## a free-standing (011) film of 8 cation layers cut from polar orthorhombic (Pca21) HfO2, polar axis c, 1×2 cell, with 1 × (OH⁻ added on the positive face and H⁺ added on the negative face) per 74 Å² cell
r2SCAN+rVV10 results
remark: not checked against measurements; includes the effect of the field from its faces' net charge
excess stress per surface in the direction of the 5.22 Å cell edge (positive values tensile): -0.81 N/m
half the slab's total excess 2D stress perpendicular to the 5.22 Å lattice vector (tensile positive): 3.42 N/m
absolute in-plane excess shear stress per surface parallel to the 5.22 Å cell edge: 0.13 N/m